According to r2SCAN, intermetallic LiCo2Rh (space group F-43m) has a net spin moment of 1.1 μB/atom.

At the r2SCAN level, intermetallic ScCo2Pt (space group I4/mmm) shows a net spin moment of 0.9 μB/atom.

At the r2SCAN level, CaNb6Ga (space group Pmma) shows a net spin moment of 0.0 μB/atom.

According to r2SCAN+U, Na2FeAlMo2O10 (space group P-6m2) has a net spin moment of 0.0 μB/atom.

According to r2SCAN, intermetallic Sc4Fe2NiBe (space group R-3m) has a net spin moment of 0.3 μB/atom.

At the r2SCAN level, BaSrYNbO6 (space group F-43m) shows a net spin moment of 0.0 μB/atom.

According to r2SCAN, the barium silicide Ba6Si (space group P2_1/c) has a net spin moment of 0.1 μB/atom.

At the r2SCAN+rVV10 level, K2TiO2S (space group Cmcm) shows a net spin moment of 0.0 μB/atom.

At the r2SCAN+rVV10 level, ZrMnP2S (space group Cmmm) shows a net spin moment of 0.0 μB/atom.

According to r2SCAN, the yttrium ruthenium oxide Y2RuO5 (space group Pnma) has a net spin moment of 0.0 μB/atom.

At the r2SCAN+U+rVV10 level, Ge3MoO6 (space group P-1) shows a net spin moment of 0.0 μB/atom.

At the r2SCAN level, MnGeO4 (space group Pmmm) shows a net spin moment of 0.0 μB/atom.